DFT results

crystal, space group, theory, result
orthorhombic IrCo2Fe3, "Cmmm, #65", DFT (r2SCAN), average Bader volume per Fe atom 10.5 Å^3; average Bader volume per Co atom 11.9 Å^3; average Bader volume per Ir atom 18.1 Å^3
cubic YRbFr2Cl6, "Fm-3m, #225", r2SCAN+rVV10, average Bader volume per Fr atom 48.5 Å^3; average Bader volume per Rb atom 25.2 Å^3; average Bader volume per Y atom 13.5 Å^3; average Bader volume per Cl atom 37.4 Å^3